compound	symmetry	theory	elastic constant (C11) [GPa]	elastic constant (C12) [GPa]	elastic constant (C13) [GPa]	elastic constant (C22) [GPa]	elastic constant (C23) [GPa]	elastic constant (C33) [GPa]
orthorhombic Ti2TaMo3	Cmmm	DFT-r2SCAN	245	196	163	221	160	273